DFT results

formula & symmetry & theory & refractive index anisotropy (Δn) & RI \\
\hline
rhombohedral AlBaBO4 & R3, No. 146 & HSE06, of the electrons alone, at long wavelengths & 0.026 & 1.667 \\